First-principles data

HSE06 on r2SCAN geometries (VASP) run on carborundum (SiC) (P63mc, no. 186), substitutional N on the Si site at the (4,4) quadruple Shockley stacking fault on the (0001) plane, 4H structure, Zhdanov symbol written toward the silicon face, +1 charge state, energy zero at its cubic site in the bulk on the lower-energy side of the polar stacking fault (remark: not checked against measurements; uncertain by about 0.01 eV from the potential step across the fault) finished: site energy at 0.9 Å from the fault center toward the anion face (hexagonal stacking) = 0.186 eV, site energy ΔE in a cubic stacking environment, 1.6 Å from the centre of the planar defect towards the cation-terminated face = 0.106 eV
r2SCAN (VASP) run on gallium monoarsenide (GaAs) (F-43m, no. 216), substitutional O on the As site at the (111) extrinsic stacking fault, +1 charge state, referenced to the corresponding bulk site on the energetically favored side of the polar fault (remark: not checked against measurements; uncertain by about 0.005 eV from the potential step across the fault) finished: site energy ΔE in a cubic stacking environment, 1.2 Å from the centre of the planar defect towards the cation-terminated face = 0.021 eV, site energy at 2.0 Å from the fault center toward the anion face (hexagonal stacking) = -0.049 eV, E_seg (hexagonal stacking, 4.5 Å from the fault midplane toward the cation face) = -0.048 eV, site energy E_site in cubic (ABC) stacking at a distance of 5.3 Å from the central plane of the fault in the anion-face direction = 0.011 eV, site energy E_site in cubic (ABC) stacking at a distance of 8.6 Å from the central plane of the fault in the anion-face direction = 0.002 eV